According to DFT-PBEsol, NbAlC2 in P3m1 has a K0 of 191 GPa.